- Si2CN4 [Aea2], interstitial Cu: G0W0@r2SCAN + r2SCAN relaxation energies (remark: a lower state may be missing; less sure for a partly filled d or f shell; an unsure finite-size correction; the carriers may be the host's own; a charge may not be stable; the host's gap may be too narrow; not converged with the cell's size; not checked against measurements) charge-state transition level (2-/3-) referenced to the VBM 5.50 eV
- free-standing 2H-MoS2 ML with Ni at one Mo site and an H atom adsorbed beside it: DFT-HSE06 (remark: such values missed their lab check) charge-state transition level (+/0) referenced to the VBM 0.58 eV, donor ionization energy (+/0) 1.64 eV, (+1/0) charge transition level relative to the vacuum level -5.80 eV, acceptor ionization energy (0/-) 1.44 eV, charge-state transition level (0/-) under the CBM 0.78 eV, (0/-1) charge transition level relative to the vacuum level -4.93 eV
- ordered AlSb0.75As0.25 [P-43m, cubic], Si at an interstitial site, ordered alloy: r2SCAN+rVV10 with HSE06 band edges (remark: a lower state may be missing; spin-orbit coupling matters here, and is left out) charge-state transition level (2+/0) referenced to the VBM 1.02 eV, charge-state transition level (2+/0) under the CBM 0.41 eV
- m-HfO2, N-N pair (N(O)–N(O)), O sites: CN = 4 to Hf, d_avg = 2.20 Å, and CN = 4 to Hf, d_avg = 2.20 Å, M = 1 μB (q = -1), 0 μB (q = -2), metastable at q = -2: DD-r2SCAN (remark: one charge is never the lowest (negative U); the pair isn't bound at some charges) charge-state transition level (-/2-) referenced to the VBM 2.47 eV, charge-state transition level (-/2-) under the CBM 4.11 eV
- zinc blende ZnS, Li-for-Zn substitution: DFT-HSE06 (remark: a lower state may be missing; the host's gap may be too narrow; not checked against measurements) charge-state transition level (+/0) referenced to the VBM 0.16 eV, donor ionization energy (+/0) 3.22 eV
- ordered In0.25Al0.75P [P-43m, cubic], Zn-for-Al substitution, ordered alloy: r2SCAN with HSE06 band edges (remark: a charge may not be stable; the host's gap may be too narrow; this method missed its lab check) charge-state transition level (+/0) referenced to the VBM 0.18 eV, donor ionization energy (+/0) 2.22 eV
- β-Si3N4 [P63/m], C on Si's site next to C on Si's site, net spin 0 μB at charge -2 and 1 μB at charge -3, in a metastable form at charge -2: DFT-r2SCAN (remark: it has rearranged away from the named sites; one charge is never the lowest (negative U); this method missed its lab check) charge-state transition level (2-/3-) referenced to the VBM 2.57 eV, charge-state transition level (2-/3-) under the CBM 2.41 eV
- rhombohedral perovskite AlLaO3, vanadium-for-Al substitution, lowest-energy configuration for each charge state: DD-r2SCAN (remark: not checked against measurements) charge-state transition level (2+/+) referenced to the VBM 1.87 eV
- rhombohedral NbLiO3 [R3c, rhombohedral], Pd-for-Li substitution: DFT-HSE06 (remark: less sure for a partly filled d or f shell; the host's gap is unsure) charge-state transition level (3+/+) referenced to the VBM 2.44 eV, charge-state transition level (3+/+) under the CBM 2.69 eV, charge-state transition level (+/0) referenced to the VBM 3.49 eV, donor ionization energy (+/0) 1.64 eV, acceptor ionization energy (0/-) 3.81 eV, charge-state transition level (0/-) under the CBM 1.32 eV
- rutile TiO2 [P42/mnm, tetragonal], Pt-for-Ti substitution, net magnetization 0 μB (q = 0), 1 μB (q = -1): HISS (remark: depends on the cell's size; this method missed its lab check) acceptor ionization energy (0/-) 3.47 eV, charge-state transition level (0/-) under the CBM 0.69 eV
- ordered Mg0.75Cd0.25Te [P-43m, cubic], Ni-for-Cd substitution, ordered alloy: DD-RSH-CAM (remark: spin-orbit coupling matters here, and is left out; less sure for a partly filled d or f shell; this method missed its lab check) acceptor ionization energy (0/-) 3.18 eV, charge-state transition level (0/-) under the CBM 0.18 eV
- an extra Mn atom in hydrogenated amorphous silicon carbonitride (SiCN:H) with 39% H, mean over cells' lowest sites: HSE06 on r2SCAN geometries (remark: not checked against measurements; the glass is a bond-switching model; charge or spin leaves the guest in some cells; an electronic state is unsure; inside a band) charge-state transition level (3+/2+) referenced to the VBM -0.83 eV
- β-Ga2O3, vacancy-H pair (V(Ga)–H(i)), gallium site having 4 oxygen neighbours, mean distance 1.84 Å, excess of spin-up over spin-down worth 1 μB at charge +1 and 2 μB at charge 0, charge +1 relaxed to a metastable form: DD-r2SCAN (remark: may be a broken-symmetry spin state; one charge is never the lowest (negative U); the spin is unsure) charge-state transition level (+/0) referenced to the VBM 1.74 eV, donor ionization energy (+/0) 3.80 eV
- cubic Y2O3, Ni-for-Y substitution, 6-coordinate Y site, mean Y–O bond length 2.28 Å, spin-only moments 1 μB (charge 0) and 2 μB (charge -1): DFT-HSE06 acceptor ionization energy (0/-) 1.33 eV, charge-state transition level (0/-) under the CBM 4.33 eV
- amorphous Si3N4 with one added Pd atom, ground-state site in each structural model, averaged over models: r2SCAN+rVV10 on r2SCAN geometries (remark: not checked against measurements; a learned potential made the glass; the guest binds to a flaw of the glass in some cells; charge or spin leaves the guest in some cells) acceptor ionization energy (0/-) 2.27 eV
- ordered Ga0.75Al0.25P [P-43m, cubic], Ru at an interstitial site, ordered alloy: DFT-HSE06 (remark: a lower state may be missing; less sure for a partly filled d or f shell; a charge may not be stable; this method missed its lab check) acceptor ionization energy (0/-) 2.01 eV, charge-state transition level (0/-) under the CBM 0.28 eV, charge-state transition level (-/2-) referenced to the VBM 2.05 eV, charge-state transition level (-/2-) under the CBM 0.24 eV
- zincite (ZnO), Re-for-Zn substitution, net magnetization 1 μB (q = +4), 2 μB (q = +3): HISS (remark: an unsure charge correction; this method missed its lab check) charge-state transition level (4+/3+) referenced to the VBM 0.30 eV, charge-state transition level (4+/3+) under the CBM 3.16 eV
- BiSbTe3 [P2/m, monoclinic], Ca-for-Sb substitution, ordered alloy: HSE06 + a hydrogenic model with r2SCAN's band mass (remark: an unsure finite-size correction; spin-orbit coupling matters here, and is left out; this method missed its lab check) acceptor ionization energy (0/-) 0.00 eV, charge-state transition level (0/-) under the CBM 0.63 eV
- InAl3As4 [P-43m], Co on In's site, an ordered alloy: DD-RSH-CAM (remark: not converged with the cell's size; less sure for a partly filled d or f shell; this method missed its lab check) acceptor ionization energy (0/-) 0.08 eV, charge-state transition level (0/-) under the CBM 2.18 eV
- rutile SnO2 [P42/mnm], In on Sn's site, net spin 2 μB at charge +1 and 1 μB at charge 0: DFT-HSE06 charge-state transition level (+/0) referenced to the VBM 0.28 eV, donor ionization energy (+/0) 2.58 eV
- zeta-Nb2O5, Ga-for-Nb substitution: r2SCAN with HSE06 band edges (remark: the host's gap is unsure; the carriers probably lie mostly on the host's atoms) charge-state transition level (0/2-) referenced to the VBM 1.27 eV, charge-state transition level (0/2-) under the CBM 2.79 eV
- c-Si, Pt-Se pair (Pt(Si)–Se(Si)), net magnetization 1 μB (q = +1), 2 μB (q = 0): DD-r2SCAN (remark: the spin is unsure) charge-state transition level (+/0) referenced to the VBM 0.67 eV, donor ionization energy (+/0) 0.47 eV
- Ge4Se3S [P-1], Sn on Se's site, an ordered alloy, on the 2i site with 3 Ge neighbours at a mean 2.57 Å: DD-RSH-CAM charge-state transition level (2+/0) referenced to the VBM 0.34 eV, charge-state transition level (2+/0) under the CBM 1.07 eV
- Sn adatom defect in free-standing monolayer MoTe2 (2H phase): dielectric-dependent range-separated hybrid r2SCAN (remark: a charge is only barely stable; such values missed their lab check) charge-state transition level (2+/+) referenced to the VBM 0.12 eV, charge-state transition level (2+/+) under the CBM 1.79 eV, (+2/+1) charge transition level relative to the vacuum level -5.28 eV